First-principles data

adsorbed CuCl on θ-CuAl2(101) with mixed Al/Cu termination by detailed balance with unit sticking on optB88-vdW//rev-vdW-DF2 (remark: the same calculation in rev-vdW-DF2 missed its lab check on binding energies) → log10(k_des/s⁻¹) at 200 °C -20.1, log10(k_des/s⁻¹) at 300 °C -13.8, log10(k_des/s⁻¹) at 400 °C -9.5
Al(N(CH3)2)2Cp on the Al-terminated Ni2Al3(10-11) slab by detailed balance with unit sticking on r²SCAN+rVV10//rev-vdW-DF2 (remark: the same calculation in rev-vdW-DF2 missed its lab check on binding energies; an adsorbate's ring lies on the surface, and has nearly left its metal) → log10(k_des/s⁻¹) at 200 °C -14.8, log10(k_des/s⁻¹) at 300 °C -8.4, log10(k_des/s⁻¹) at 400 °C -3.8
Cu(dmap)2 adsorbed on Al/Cu-terminated η2-CuAl(001) (axes b < c < a), dmap: 1-dimethylamino-2-propoxide by detailed balance with unit sticking on r²SCAN+rVV10//rev-vdW-DF2 (remark: the same calculation in rev-vdW-DF2 missed its lab check on binding energies) → log10(k_des/s⁻¹) at 200 °C -35.0, log10(k_des/s⁻¹) at 300 °C -25.5, log10(k_des/s⁻¹) at 400 °C -18.9
SiHBr3* on Si-terminated ZrSi2(021) (c < a < b) by detailed balance with unit sticking on optB88-vdW//rev-vdW-DF2 (remark: the same calculation in rev-vdW-DF2 missed its lab check on binding energies) → log10(k_des/s⁻¹) at 200 °C 10.9, log10(k_des/s⁻¹) at 300 °C 11.8, log10(k_des/s⁻¹) at 400 °C 12.4
adsorbed AlH2Cl on Al/Ru-terminated RuAl(110) by detailed balance with unit sticking on r²SCAN+rVV10//rev-vdW-DF2 (remark: the same calculation in rev-vdW-DF2 missed its lab check on binding energies; the slab's lower magnetic state isn't used) → log10(k_des/s⁻¹) at 200 °C -29.3, log10(k_des/s⁻¹) at 300 °C -21.4, log10(k_des/s⁻¹) at 400 °C -15.9
AlH2(iPr-amd) adsorbed on Co(0001), iPr-amd: N,N'-diisopropylacetamidinate by detailed balance with unit sticking on rev-vdW-DF2 (remark: this method missed its lab check on binding energies) → log10(k_des/s⁻¹) at 200 °C -2.9, log10(k_des/s⁻¹) at 300 °C 1.0
Al(hfac)(CH3)2 adsorbed on Rh(100), hfac: hexafluoroacetylacetonate by detailed balance with unit sticking on optB88-vdW//rev-vdW-DF2 (remark: the same calculation in rev-vdW-DF2 missed its lab check on binding energies) → log10(k_des/s⁻¹) at 200 °C -7.4, log10(k_des/s⁻¹) at 300 °C -2.4, log10(k_des/s⁻¹) at 400 °C 1.1
adsorbed CH3Br on W(110) by detailed balance with unit sticking on rev-vdW-DF2 (remark: this method missed its lab check on binding energies) → log10(k_des/s⁻¹) at 200 °C 6.6, log10(k_des/s⁻¹) at 300 °C 8.1, log10(k_des/s⁻¹) at 400 °C 9.1